First-principles data

RPBE//rev-vdW-DF2 run on surface reaction CH3OH(ads) → CH3O(ads) + H(ads) on Rh(111) precovered with 1.9 ethylcyclopentadienyl groups per nm², slab cell with a surface area of 1.57 nm² (remark: not checked against measurements) finished: reaction energy (each species adsorbed separately) = 0.42 eV
optB88-vdW//rev-vdW-DF2 run on scission of SiH3CH3* into CH3* and SiH3* on Si-terminated MoSi2 (112) in its tetragonal form, precovered with 2.4 (CH3)3CN per nm², slab cell with a surface area of 1.65 nm² (remark: not checked against measurements) finished: reaction energy (each species adsorbed separately) = -0.42 eV